DFT results

| Formula | Symmetry | Method | Mean atomic volume [Å3/atom] |
|---|---|---|---|
| Zr4Zn6Al3Sn3 | Fmmm | SevenNet-l3i5 (machine-learned potential) | 18.2 |
| trigonal Br6PbTh | P-31c | r²SCAN | 37.4 |
| monoclinic Hg2InSe | C2/m | GGA-PBEsol | 27.3 |
| tetragonal Ba3Ca2Sr | P4/mmm | PET-OMat-S (machine-learned potential) | 55.2 |